Calculated properties

Within PET-MAD-S 1.6 (machine-learned potential), Si1 V5 (#65) (-1% biaxial strain in the (001) plane) is found to have a volume of 13.0 Å³ per atom. Ti4Si3O (Cmmm) was studied in HSE06, where its elastic Debye temperature equals 459.0 K. HfRh5 (Cmmm) was studied in PET-OMAD-S (machine-learned potential), where its volume equals 14.3 Å³ per atom. Within HSE06+D3(BJ), C2H6Cd (P21/c) (remark: without LO-TO splitting) is found to have a highest zone-center phonon of 3148 cm⁻¹.